Simulation summary

Compound, Space group, Case, Functional, Remark, Result
monoclinic ZrO2, "P2_1/c, #14", "Si_Zr, charge state 0, optimized geometry with off-center Si, 1E20 defects/cc", PBEsol (partly with r²SCAN force constants) + T-matrix and Boltzmann transport, the same calculation in r2SCAN missed its lab check; the host's anharmonic force constants fit less well than usual, mean rate of pure mass-difference scattering of phonons by defects at 1.5 THz 0.23 ns⁻¹; mean rate of pure mass-difference scattering of phonons by defects at 2 THz 0.70 ns⁻¹; mean rate of pure mass-difference scattering of phonons by defects at 3 THz 4.0 ns⁻¹; mean rate of pure mass-difference scattering of phonons by defects at 4 THz 11 ns⁻¹; mean rate of pure mass-difference scattering of phonons by defects at 6 THz 49 ns⁻¹; mean rate of pure mass-difference scattering of phonons by defects at 8 THz 53 ns⁻¹
(100) LiF, -, "ligand transfer F* + Hacac → acac* + HF, which hands acac to a top Li atom (originally bonded to 5 F), periodic surface cell, 1.18 nm² in area", r²SCAN+rVV10, not checked against measurements; other bonds change too; the ligand ends on another atom, ΔE_r from isolated reactants to desorbed products 1.04 eV
SiO2(101) surface in the α-cristobalite phase with a silanol number of 4.9 OH/nm² (single silanols), -, "etch step (*O)SiF(CH3)2 + H2O(g) → *OH + SiF(CH3)2(OH)(g) (H2O breaking the last Si-O back bond), simulation box with 1.63 nm² in-plane area", transition-state theory on r²SCAN+rVV10, this method missed its lab check on barriers, "log10 reaction rate (s⁻¹ per free site, from gas, 1 Torr, 250 °C) -6.7; log10 reaction rate (s⁻¹ per free site, from gas, 1 Torr, 600 °C) -3.3; log10 of the elementary-step rate constant in s⁻¹ from the adsorbed state at T = 25 °C -13.5; log10 of the elementary-step rate constant in s⁻¹ from the adsorbed state at T = 250 °C -2.5; log10 of the elementary-step rate constant in s⁻¹ from the adsorbed state at T = 600 °C 3.2"
hydroxylated alpha-Al2O3 (0001) carrying 15.3 × 10¹⁴ bridging OH/cm², -, "band of the rock of CH3 bonded to Si (mixed with the bend of OH bonded to two Al; the highest in wavenumber of 3 such; 3 modes per cell) at the reacting site before the step O-SiMe3* + TiCl4 → O-TiCl3* + SiMe3Cl (earlier: SiMe3(NMe2) binds at O-H and loses NMe2 as HNMe2), computational cell 1.4 nm² in area", r²SCAN+rVV10, -, assigned motion's contribution to the vibrational band 51 %
gas-phase dissociative ionization e⁻ + SiCl(NMe2) → SiCl + NMe2⁺ (rearranged) + 2 e⁻, -, -, ωB97M-V//ωB97X-D3(BJ), not checked against measurements, thermochemical reaction threshold ΔE(0 K) 9.83 eV
unpassivated Ge(100) p(2×2) surface with buckled dimers, -, "reaction H2 → H* + H* (dissociative adsorption), slab model with a 1.28 nm² lateral cell", transition-state theory on r²SCAN+rVV10, this method missed its lab check on barriers, "base-10 logarithm of the per-site rate (s⁻¹, per free site) of barrier crossing from the gas at 1 Torr and 100 °C -2.8; base-10 logarithm of the per-site rate (s⁻¹, per free site) of barrier crossing from the gas at 1 Torr and 200 °C -1.5; base-10 logarithm of the per-site rate (s⁻¹, per free site) of barrier crossing from the gas at 1 Torr and 300 °C -0.6; base-10 logarithm of the per-site rate (s⁻¹, per free site) of barrier crossing from the gas at 1 Torr and 400 °C 0.0"
platinum at the coincidence-lattice interface of molybdenum (110) with the oxygen-terminated (0001) face of α-quartz SiO2, -, "substitution at the most open Mo site, coverage one solute per 1.19 nm², 17 and 6 surface cells matched, relative rotation 4.7°, SiO2 strained -0.9% and -4.3%", DFT (r2SCAN), "not checked against measurements; an idealized interface, with no sites tried inside the SiO2; the partner has distorted", segregation energy relative to a substitutional site in bulk Mo (negative = favorable segregation) -0.30 eV
α-quartz GeO2, -, "N_O–P_Ge complex, lowest-energy configuration for each charge state", hybrid DFT (HSE06), the pair may not be bound; the supercell may bias an open shell's anisotropy; not checked against measurements, "strain derivative of the defect formation energy, dE_f/dε, for biaxial tension in the (001) plane, q = +1, E_F at the VBM 37 meV/%; strain derivative of the defect formation energy for uniaxial stress along [100] (tensile strain positive), charge state +1, E_F at the VBM, minimum over defect orientations 3 meV/%; upper limit over orientations of the formation energy vs. tensile strain slope, uniaxial stress along [100], charge +1, Fermi energy at the valence band edge 28 meV/%"
amorphous ternary oxide containing gallium and zinc in a mole ratio of 5 to 1, -, "O atom (bonded to 3 Ga; 2.65 Å from the defect) at an O vacancy with one H 2.9 Å away (charge -1; as H on metal; the missing O was bonded to 3 Ga; the metals nearest to the vacant site are Ga at 1.5 Å, Ga at 1.6 Å, Ga at 2.1 Å, Ga at 3.1 Å and Ga at 3.5 Å)", HSE06 on r²SCAN geometries, such values missed their lab check; a learned potential made the glass; metals trap two of the electrons, ¹⁷O NMR quadrupolar coupling parameter C_Q 6.52 MHz
Zr2Al2O7 (amorphous), -, "reaction Al-O + H2 → Al-H + H-O of one molecule with one Al-O bond, attack at Al with 5 O nearest neighbors, breaking a typical 1.83 Å bond to O, which has 2 Al and 1 Zr neighbors and bond angles of 105° and 152° with that bond", PBE0-D3(BJ) on r²SCAN+rVV10 geometries, "barely checked against measurements; a learned potential made the glass; other bonds change too; probably about 0.2 eV too low, to judge by coupled cluster on molecules; the search is unsure in glasses with a metal", relative TS energy ΔE_TS (w.r.t. the gas-phase reactant and guest-free glass) 2.04 eV; transition-state energy above the molecule's lowest state beside the bond 1.52 eV
diamond (C), -, "Mg_C, overall spin moment 3 μB when the defect charge is +1, 2 μB when it is 0", hybrid DFT (HSE06), "such barriers missed their lab check, and real ones can be far lower", hole capture barrier from Marcus theory (initial charge state 0) 2.31 eV
hydroxylated (110) face of rutile SnO2 with 4.7 terminal OH and 4.7 bridging OH per nm², -, "reaction O-H* + ZnMe2 → O-ZnMe* + CH4 (first ligand exchange), slab model with a 1.29 nm² lateral cell", RPBE//r²SCAN+rVV10, r2SCAN+rVV10 missed its lab check on barriers; sensitive to the slab's thickness, activation energy from the adsorbed state 0.51 eV; E_TS relative to separated reactants 0.85 eV; reverse barrier from the adsorbed products 1.70 eV; overall kinetic barrier for reaction and desorption (largest cumulative climb between any state and a later one) 0.85 eV
amorphous In2O3, -, "O atom (bonded to 4 In at 2.15 to 2.36 Å), defect-free, quenched sample 5", HSE06 on r²SCAN geometries, such values missed their lab check; a learned potential made the glass, ¹⁷O NMR quadrupolar coupling parameter C_Q 1.17 MHz
(110) MgF2, -, "ligand transfer F* + AlCl(CH3)2 → CH3* + AlFCl(CH3), which hands CH3 to a top Mg atom (originally bonded to 5 F; already with 1 CH3 in place of as many F), periodic surface cell, 1.58 nm² in area", HSE06-D3(BJ)//r²SCAN+rVV10, r2SCAN+rVV10 missed its lab check on barriers; no saddle was found; the ligand ends on another atom, activation energy from the adsorbed state 3.02 eV
N2 on Rh(111) with 1.3 hfac nm⁻² preadsorbed, -, "1.57 nm² cell, hfac: hexafluoroacetylacetonate", r²SCAN+rVV10//rev-vdW-DF2, the same calculation in rev-vdW-DF2 missed its lab check on clean surfaces; the slab's lower magnetic state isn't used, "surface binding energy of the adsorbate, E_b (negative if bound) -0.83 eV"
ordered Hf0.5Zr0.5O2, "Pc, #7", "C_O–F_O complex, polar orthorhombic phase, Hf and Zr in alternate (001) planes, charge -2, spin 1/2, on the O site with 1 Hf and 2 Zr at a mean 2.11 Å and the O site with 2 Hf and 2 Zr at a mean 2.19 Å, about C1 symmetry, nucleus: Hf with 7 O at 2.03 to 2.26 Å, 3.38 Å from the atom with the most spin", DD-PBE0 on HSE06 geometries, -, Voronoi atomic spin population ρ 0.020 electrons
CrF3(s), R-3c, "etch reaction CrF3(s) + H(Me2amd)(g) → CrF2(Me2amd)(g) + HF(g) (Me2amd = N,N'-dimethylacetamidinate)", r²SCAN+rVV10, -, net reaction energy per atom removed 3.42 eV
an O vacancy with added Cl near the interface of amorphous HfO2 on amorphous Al2O3, -, 0.1 Å into the amorphous Al2O3 from interface 1, hybrid DFT (HSE06), one site in one model; shallow levels aren't counted; the passivant doesn't stay bonded at the defect; includes a wider rearrangement of the stack; its depth differs with its charge, thermodynamically stable charge state with E_F at the valence band maximum of amorphous HfO2 3 e; stable charge state with the Fermi level at the conduction band minimum of a-HfO2 1 e
amorphous ternary oxide containing indium and zinc in a mole ratio of 5 to 1, -, "O atom (bonded to 4 In at 2.05 to 2.32 Å), defect-free, melt-quenched sample 4", DFT (r2SCAN), such values missed their lab check; a learned potential made the glass, ¹⁷O NMR quadrupolar coupling parameter C_Q -2.84 MHz; asymmetry η_Q of the quadrupole coupling tensor 0.69
amorphous InGaZnO4 with 6.9 OH/nm², -, "band of the antisymmetric deformation of CH3 bonded to Al (4 modes per cell) at the reacting site after the step O-H* + AlMe3 → O-AlMe2* + CH4, computational cell 1.2 nm² in area", rev-vdW-DF2, "such values missed their lab check in r2SCAN+rVV10; one small patch, and a learned potential made the glass; the product may have lower forms", intensity-weighted band centre (harmonic) 1412 cm⁻¹
the third transition state in the aqueous cleavage of the Si-O bond of SiF3-OSi(OH)3 (a cluster model of SiO2) by OH⁻, -, "4 further explicit waters, etchant at 1 mol/L, associative path; at this point: Si-O forms", ωB97M-V/SMD//B3LYP-D4, -, WBI(Si–O_leaving) 0.62; q_IAO(central Si) 1.99 e; IAO charge on the leaving O -1.04 e; Wiberg index of the developing Si···O bond 0.05
m-HfO2, -, "Lu_Hf–Cu_i complex, charge -1, spin 1/2, about C1 symmetry, nucleus: Hf with 7 O at 2.08 to 2.30 Å and 1 Cu at 2.59 Å, 2.59 Å from the atom with the most spin", PBEsol on HSE06 geometries, "hardly checked against measurements for such a metal; this charge is never the stable one; the orbital term is left out, and may be large; the isotropic part lacks core polarization", ¹⁷⁷Hf isotropic hyperfine parameter a_iso 28.1 MHz; ¹⁷⁷Hf dipolar HFC A_dip (A∥ = A_iso + 2A_dip) 7.94 MHz
a Ge vacancy near the interface of SiO2 on Si0.5Ge0.5(001) strained to Si, -, "6.4 Å into the Si0.5Ge0.5 from interface 1, at a site bonded to 2 Ge + 2 Si", hybrid DFT (HSE06), one site in one model; one charge is only metastable; the defect moves or rebonds away from this site; this method missed its lab check, -3/-4 trap level above the Si0.5Ge0.5 valence band edge 1.22 eV; depth of the (-3/-4) level below the Si0.5Ge0.5 conduction band minimum -0.48 eV; thermodynamic transition level ε(-3/-4) relative to the valence band maximum of amorphous SiO2 5.19 eV; CTL (-3/-4) depth below the a-SiO2 CBM 2.28 eV
amorphous 1:2:1 indium-gallium-zinc oxide, -, "O atom (bonded to 1 In, 1 Ga and 1 Zn; 2.76 Å from the defect) at interstitial H (charge -1; as H on metal; nearest metals Zn at 1.6 Å, Ga at 1.9 Å, Ga at 3.0 Å, Ga at 3.1 Å and Ga at 3.2 Å)", DFT (r2SCAN), "not checked against measurements; a learned potential made the glass; usually not the lowest form at this charge; without the cell's charged background, about 0.2 eV higher per unit of positive charge; with the core hole its sign may differ", initial-state ΔBE(O 1s) vs. the O mean in the defect-free film -0.17 eV; change in the atom's initial-state O 1s binding energy on introducing the defect -0.12 eV
pristine rutile TiO2(110), -, "C atom (in C2H5Zn; bonded to 2 H, C and Zn) of the adsorbed product of the step ZnEt2 → ZnEt* + Et*, adsorption density 0.87 nm⁻²", HSE06 ΔSCF on r²SCAN+rVV10 geometries, not checked against measurements; the product may have lower forms, "core-level C 1s binding-energy shift relative to C bonded to 2 H, C and Zn in gaseous ZnEt2 -0.03 eV"
wurtzite GaN, P63mc, "Cd on Ga's site next to a vacancy of Ga, net spin 2 μB at charge -2 and 1 μB at charge -3", DFT (r2SCAN), the pair isn't bound at some charges, offset ΔQ of the potential energy curve minima for charge states -2 and -3 1.41 amu^½ Å; maximum displacement of any atom between the q = -2 and q = -3 geometries 0.08 Å
zincite (ZnO), -, "Ir_Zn, lowest-energy configuration for each charge state", hybrid DFT (HSE06), not checked against measurements, "relaxation volume for q = +2, E_F at the VBM 11.5 Å^3; relaxation volume in charge state +2 with the Fermi level at the conduction band minimum 16.6 Å^3; strain derivative of the defect formation energy, dE_f/dε, for biaxial tension in the (001) plane, q = +2, E_F at the VBM -186 meV/%; strain derivative of the defect formation energy for uniaxial stress along [100] (tensile strain positive), charge state +2, E_F at the VBM, minimum over defect orientations -73 meV/%; upper limit over orientations of the formation energy vs. tensile strain slope, uniaxial stress along [100], charge +2, Fermi energy at the valence band edge -12 meV/%"
CH3CH2CH2CH adsorbate on Al/Cu-terminated θ-phase CuAl2(101), -, -, RPBE//rev-vdW-DF2, the same calculation in rev-vdW-DF2 missed its lab check, formation energy relative to CH4(g) and H2(g) 3.99 eV
gaseous Rh(dmae), -, name: (2-dimethylaminoethoxo)rhodium, binary-encounter-Bethe (BEB) theory on Hartree-Fock orbitals with an ωB97M-V threshold, not checked against measurements; a ground state's spin is unsure; spin-contaminated, "k_iz (Maxwellian, T_e = 2 eV) 1.6e-15 m³/s; k_iz (Maxwellian, T_e = 3 eV) 7.8e-15 m³/s; k_iz (Maxwellian, T_e = 5 eV) 3.7e-14 m³/s"
β-Ga2O3, -, "Os_Ga, charge +2, spin 3/2, on the Ga site with 6 O at a mean 2.00 Å, about Cs symmetry, nucleus: O with 2 Ga at 1.89 Å and 1 Os at 1.94 Å, 1.94 Å from the atom with the most spin", hybrid DFT (HSE06), -, p-orbital spin population in the atom's PAW sphere 0.096 electrons
Hf on Si's site near the interface of Si4O5N2 on Si(001), -, "1.7 Å into the amorphous Si4O5N2 from interface 2, at a site bonded to 1 N + 3 O, Fermi level at the VBM of Si, against hcp Hf and Si", HISS, one site in one model; a hybrid's energy for a metal is a doubtful reference; not checked against measurements, "ΔE_f, charge state 0 -0.04 eV"
TiSi2, "Cmcm, #63", He bound to the Ti vacancy, PBEsol on rescaled r²SCAN geometries, not checked against measurements, log10 of the vacancy-to-host-atom ratio at which half of the helium is trapped at 100 °C -38.6; log10 of the vacancy-to-host-atom ratio at which half of the helium is trapped at 400 °C -21.8; log10 of the vacancy-to-host-atom ratio at which half of the helium is trapped at 800 °C -14.0